DFT results

Calculations on a Cs$_3$Ge$_4$K$_3$O(11$\bar{2}$1) slab in No. 186 with r2SCAN meta-GGA (remark: may be polar) yield a surface energy γ of 0.29 J/m2.